Relaxed structures from a DFT study of the reaction AlI* → Al* + I* on Al/Rh-terminated RhAl(110) precovered with 8.9 O per nm²

They can include metastable forms and reference structures, such as a clean host or a free molecule. Learned potentials proposed many of the starting structures, and made any amorphous part.

A slab (Al32O9Rh32), relaxed in rev-vdW-DF2 with the first 32 atoms held:
73
Lattice="10.3569 0 0 -3.4523 9.7646 0 0 0 25" pbc="T T F"
Rh 0.863 1.221 6
Al 3.452 1.221 6
Rh 6.042 1.221 6
Al 8.631 1.221 6
Al 0 3.662 6
Rh 2.589 3.662 6
Al 5.178 3.662 6
Rh 7.768 3.662 6
Rh -0.863 6.103 6
Al 1.726 6.103 6
Rh 4.315 6.103 6
Al 6.905 6.103 6
Al -1.726 8.544 6
Rh 0.863 8.544 6
Al 3.452 8.544 6
Rh 6.042 8.544 6
Al 0 0 8.114
Rh 2.589 0 8.114
Al 5.178 0 8.114
Rh 7.768 0 8.114
Rh -0.863 2.441 8.114
Al 1.726 2.441 8.114
Rh 4.315 2.441 8.114
Al 6.905 2.441 8.114
Al -1.726 4.882 8.114
Rh 0.863 4.882 8.114
Al 3.452 4.882 8.114
Rh 6.042 4.882 8.114
Rh -2.589 7.324 8.114
Al 0 7.324 8.114
Rh 2.589 7.324 8.114
Al 5.179 7.324 8.114
Rh 0.875 1.206 10.24
Al 3.473 1.219 10.217
Al 8.64 1.22 10.199
Rh 6.028 1.257 10.191
Al 0.002 3.637 10.209
Rh 2.587 3.657 10.19
Al 5.177 3.672 10.232
Rh 7.753 3.683 10.195
Rh -0.868 6.09 10.221
Al 1.723 6.095 10.185
Rh 4.301 6.105 10.194
Al 6.899 6.105 10.212
Al -1.715 8.53 10.23
Rh 0.843 8.546 10.155
Rh 6.068 8.54 10.164
Al 3.465 8.561 10.194
Rh 7.772 0.007 12.12
Rh 9.456 2.432 12.148
Rh 4.269 2.473 12.148
Rh 0.875 4.875 12.123
Rh 2.533 7.374 12.075
Rh -0.812 9.753 12.127
Rh 6.02 4.939 12.152
Rh 7.732 7.311 12.154
Al 1.65 2.414 12.607
Al 8.613 4.911 12.605
Al 3.462 5.003 12.588
Al -0.05 7.319 12.584
Al 10.336 0.013 12.735
Al 6.795 2.349 12.653
O 7.942 3.474 13.442
O 2.523 3.737 13.442
O -0.594 5.909 13.542
O 0.809 8.608 13.482
O 1.226 0.98 13.577
O 4.606 5.953 13.597
Al 4.845 7.689 13.645
O 6.509 8.26 13.639
O 5.559 1.579 13.715
Al 2.241 9.596 13.668
O 3.682 8.82 14.331
